compound & space group & system & method & remark & result \\
\hline
Co4 Rh1 Ta1 & F$\bar{4}$3m, cubic & - & MACE-MPA-0 (machine-learned potential) & - & bulk modulus B$_0$ 240 GPa \\
Pd1 Sc2 Zn1 & P4/mmm, tetragonal & - & AM05 & - & DOS within ~0.4 eV of E$_F$ 0.739 states/eV per atom \\
N4 Nb1 Ti1 Zr2 & I4/mmm, tetragonal & - & SevenNet-0 (machine-learned potential) & without LO-TO splitting & highest phonon wavenumber at q = 0 (without LO–TO splitting) 437 cm⁻¹ \\
NbAlCo4 & F-43m & - & r²SCAN & - & E$_f$ -0.08 eV per atom \\
ordered ScZr$_{0.5}$Ti$_{0.5}$Cu$_4$ & I4/mmm, tetragonal & on the lattice of Sc2ZrTiAg8 & GGA-PBEsol & - & net spin moment 0.07 μB/atom \\
Ge1 O4 Sr2 & P2$_1$/m, monoclinic & at 6 GPa & vdW-DF3-opt1 & - & atomic volume 14.1 Å³ per atom \\
Ir1 Ni2 & P$\bar{6}$m2, hexagonal & - & PET-OMat-S (machine-learned potential) & - & lowest zone-centre optic mode frequency (negative when imaginary) 52.05 cm⁻¹ \\
Al3 Rh2 Ta1 & P4mm, tetragonal & - & rSCAN & doubtful: the average over energy may be far from the value at the Fermi level itself, and can even change the other way & DOS within ~0.2 eV of E$_F$ 0.449 states/eV per atom \\